We ran r²SCAN+rVV10 with HSE06 band edges on tetragonal zirconium dihydride (112) deposited on tetragonal Zr3GeO8(001) (remark: this method failed a lab check: a barrier's change between two metals on one substrate) and found that its Schottky barrier to the conduction band is 1.59 eV and its Schottky barrier to the valence band is 4.13 eV.
We ran r²SCAN with HSE06 band edges on the platinum–zinc telluride (001) interface (remark: this method failed a lab check: a barrier's change between two contacts on one III–V crystal; this method failed a lab check: a barrier's change between two nitrides or other such compounds on Si or Ge) and found that its Schottky barrier to the conduction band is 1.22 eV and its Schottky barrier to the valence band is 0.74 eV.
When chalcopyrite silver gallium telluride (101) on a chalcopyrite zinc tin antimonide (101) substrate, fit 2 is calculated with HSE06 (remark: this method missed its lab check), the band offset VBM(AgGaTe2) − VBM(ZnSnSb2) is -0.50 eV and the band offset CBM(AgGaTe2) − CBM(ZnSnSb2) is 0.20 eV.
When a tetragonal tungsten disilicide (001)/rhombohedral germanium telluride (11-20) stack is calculated with r²SCAN+rVV10 (remark: this method failed a lab check: work of separation), the separation work is 1.48 J/m².
When orthorhombic strontium stannate (010) on a tetragonal lead chlorofluoride (001) substrate is calculated with r²SCAN+rVV10 with HSE06 band edges, the band offset VBM(SrSnO3) − VBM(PbClF) is -1.07 eV.
We ran r²SCAN+rVV10 on the tetragonal zirconia-type hafnium oxide (001)–tantalum(110) interface and found that its separation between the metal and substrate slabs is 1.46 Å.
We ran r²SCAN+rVV10 on Pmc21 AlGaN2(100) [wurtzite (11-20)] on P-3m1 SrMg2As2(0001) and found that its separation work is 1.59 J/m², its d_min (film–substrate) is 2.01 Å and its interface dipole Δ is 1.13 eV.
When the Hf2Cu–zinc oxide (000-1) interface is calculated with r2SCAN, the interfacial energy is -4.23 J/m².
We ran r²SCAN with HSE06 band edges on the V3Ge–germanium(110) interface and found that its Schottky barrier to the conduction band is 0.56 eV and its Schottky barrier to the valence band is 0.09 eV.
We ran r²SCAN+rVV10 on a tetragonal TiAlN2(001) [rock salt (100)]/antiperovskite Sr3BiN(110) stack and found that its d_min (film–substrate) is 2.65 Å and its interface dipole Δ is 0.04 eV.
When a cubic TiIr3(100)/orthorhombic molybdenum trioxide (100) stack is calculated with r²SCAN+rVV10 (remark: this method failed a lab check: work of separation), the separation work is 2.21 J/m².
When the polar orthorhombic hafnia-type zirconia(100)–rhenium(0001) interface is calculated with r²SCAN+rVV10, the separation between the metal and substrate slabs is 1.46 Å.